Formula  Symmetry  System  Functional  Remark  Substitutional energy [eV]
InAl3B4As8  Cm  Sb substituting for As (site 6 of 8), 1 in 24  LDA  doubtful: it includes the strain energy of another functional's geometry  0.15
YScInN3  Pmmn  Pb substituting for In, 1 in 8  HSE06  doubtful: it includes the strain energy of another functional's geometry  2.69
WAl5 intermetallic  P6_322, #182  Cu_{W}, 1/6 substitution  r2SCAN+rVV10  -  1.99
w-BN  P63mc  Ga substituting for B, 1 in 36  PET-MAD-S 1.6 (machine-learned potential)  -  4.21
L12 MnNi3  Pm-3m  Ti substituting for Ni, 1 in 24  r2SCAN+rVV10  doubtful  -0.40
Sc2Cu2Zn intermetallic  P4/mbm, #127  Ag_{Zn}, 1/6 substitution  PET-OMat-S (machine-learned potential)  -  0.08
Nb5Te4 (niobium telluride)  I4/m, #87  Mn_{Nb} (7-fold site), 1/15 substitution  vdW-DF2  doubtful: it includes the strain energy of another functional's geometry  -2.94
Sr2AlNbO6 (strontium aluminum niobate)  Fm-3m, #225  Re_{Nb}, 1/4 substitution  HSE06  doubtful: it includes the strain energy of another functional's geometry  5.74
Sr3CuPtO6 (strontium copper platinum oxide)  C2/c, #15  Cr_{Pt}, 1/4 substitution  HSE06  not the ground state  -3.65
SnPb7S6Se2  P-1, #2  Cu_{Pb} (next to 5 S and 1 Se), 1/14 substitution  HSE06  doubtful: it includes the strain energy of another functional's geometry  1.28
Hf2NbMo3  R-3m  Zr substituting for Hf, 1 in 8  SevenNet-l3i5 (machine-learned potential)  -  0.06
Hf2TiPd4As4 (hafnium titanium palladium arsenide)  P1, #1  Lu_{Hf} (15-fold site), 1/6 substitution  HSE06  doubtful: it includes the strain energy of another functional's geometry  -0.33